DFT results

Calculations on monoclinic Y6GeTe3Se2 in C2/m, no. 12 with DFT (PBEsol) yield an energy of formation of -1.5 eV per atom.
With hybrid DFT (HSE06), we obtain for Cu3Au-type TiIr3 (at 2 GPa) an elastic constant C44 of 275.8 GPa, a Poisson's ratio (Hill average) of 0.240, a longitudinal speed of sound in a polycrystal of 5.852 km/s, a transverse speed of sound in a polycrystal of 3.424 km/s and an elastic Debye temperature of 468.9 K.
With PET-OMat-S (machine-learned potential), we obtain for tetragonal V5WFe4 in P4/mmm, no. 123 a bulk modulus of 201 GPa.
With r²SCAN+D3(BJ), we obtain for trigonal WSSe in P3m1, no. 156 a volume of 19 Å³ per atom.
With rev-vdW-DF2, we obtain for trigonal ZrSn2Se6 in P-3m1, no. 164 an elastic constant C33 of 31.86 GPa, an elastic constant C44 of 9.44 GPa, a Poisson's ratio (Hill average) of 0.250 and a hole mass (harmonic mean over directions) of 0.595 m_e.
With WC, we obtain for tetragonal Ti2Fe3Al in P4/mmm, no. 123 a volume of 12 Å³ per atom.
With vdW-DF2, we obtain for trigonal NaBaLaBr6 in P3, no. 143 (remark: doubtful) a hole mass (harmonic mean over directions) of 0.871 m_e.
With MACE-MPA-0 (machine-learned potential), we obtain for cubic Ru7Cu in Fm-3m, no. 225 a shear modulus (Hill average) of 151.6 GPa, a Young's modulus (Hill average) of 386.8 GPa, an elastic constant C11 of 426.4 GPa, an elastic constant C12 of 218.0 GPa, an elastic constant C44 of 194.9 GPa and a Poisson's ratio (Hill average) of 0.276.